First-principles data

- Sn₄S₇Se in Cm, no. 8, +2% axial strain in the [001] direction: PBE+D3(BJ) energy relative to the unstrained cell 2.996 meV/atom, uniaxial stress, positive in tension 2.108 GPa
- Ge3Si7 in R3m, at 6 GPa: r2SCAN+rVV10 calculated band gap 0.4 eV [expt.: Si0.70Ge0.30 (alloy, amorphous): optical gap 1.5 eV (film, hydrogenated (a-Si1-xGex:H))]